With DFT (r2SCAN), we obtain for slip by [0001] on (10-10) in hexagonal Ge (P6_3/mmc, hexagonal) (d = 2.31 Å between the atomic planes on either side of the cut) a magnitude of the slip vector of 6.604 Å.